Calculated properties

| formula | space group | theory | result | measured |
|---|---|---|---|---|
| rhombohedral Cd<sub>4</sub>HgSeTe<sub>4</sub> | R3m | PET-OMat-S (machine-learned potential) | volume 35.1 Å³/atom | - |
| orthorhombic Nb<sub>3</sub>Ru<sub>6</sub>Mn<sub>2</sub>Fe | Immm | GGA-PBEsol | volume 14.3 Å³/atom | - |
| monoclinic BaSnS<sub>2</sub> | Pm | AM05 | calculated smallest direct gap 0.752 eV | BaSnS2 (monoclinic, P21/c): band gap 2.4 eV |
| rhombohedral ScZn<sub>3</sub>GaSe<sub>6</sub> | R3m | GGA-PBEsol | volume 23.1 Å³/atom | - |